Simulation summary

HSE06 on r2SCAN geometries predicts that an O atom (bonded to 3 In; 3.15 Å from the defect) at interstitial H (charge -1; as H on metal; nearest metals Zn at 1.7 Å, Zn at 1.7 Å, Ga at 2.2 Å, In at 2.8 Å and In at 3.0 Å) in amorphous InGaZnO4 (remark: such values missed their lab check; a learned potential made the glass; usually not the lowest form at this charge) has a quadrupole coupling C_Q of ¹⁷O of 3.05 MHz.